Simulation summary

Mg₂HgZnS₄ (Cm)
functional: MACE-MPA-0 (machine-learned potential)
energy of formation: -0.88 eV per atom

Au₂Pb (Fd3̄m), +0.8% biaxial strain parallel to (001)
functional: MS2
calculated band gap: 0.00 eV
experiment: unstrained Au2Pb (Fd-3m): band gap 0 eV (a metal, no gap)

Zr₃CN₂ (P3̄m1), -2% biaxial strain parallel to (0001)
functional: PBEsol
volume: 11.8 Å³ per atom

InGaAlP₃ (P3m1), +2% biaxial strain parallel to (0001)
functional: PBEsol
remark: doubtful
static permittivity: 13.1

Ru₂Ni (Fm3̄m)
functional: PBEsol
lowest optical phonon at the zone centre (negative if imaginary): 160.7 cm⁻¹

TaSnSe4 (P-3m1), +3% biaxial strain in the (0001) plane, other dimensions held
functional: PBE+D3(BJ)
density of states within about 0.2 eV of the Fermi level: 0.403 states/eV per atom
energy relative to the unstrained cell: 18.66 meV/atom
mean in-plane stress, positive in tension: 4.051 GPa

ordered GaTe₀.₅Se₀.₅ (P3m1), under an applied pressure of 6 GPa
functional: PBE+D3(BJ)
change in volume: -12.41 %

ordered Ga₀.₅Al₀.₅P (R3m), with the lattice vectors of GaAlAs₂
functional: PBE
shear modulus (Hill average): 43.00 GPa
Young's modulus (Hill average): 97.29 GPa
elastic constant C11: 106.2 GPa
elastic constant C12: 15.85 GPa
elastic constant C13: 9.95 GPa